{"formula": "Ir5Cu", "sg": "P4/mmm", "xc": "PET-OMAD-S (machine-learned potential)", "bulk modulus B0 [GPa]": 306}
{"formula": "InGa₆As₇", "sg": "#146", "case": "on the lattice of InGa6P7", "xc": "hybrid DFT (HSE06)", "theoretical min. direct gap [eV]": 2.047, "reciprocal of the direction-averaged inverse hole effective mass [m_0]": 0.168}
{"formula": "TiCo₆Pt₅", "sg": "#65", "xc": "DFT (PBEsol)", "heat of formation [eV/atom]": -0.20}
{"formula": "HfZr2VN4", "sg": "C2", "case": "no spin", "xc": "DFT (r2SCAN)", "density of states N(E) averaged over approximately EF ± 0.4 eV [states/eV per atom]": 0.451, "energy relative to the ferromagnetically initialized configuration [meV per V atom]": 548.1}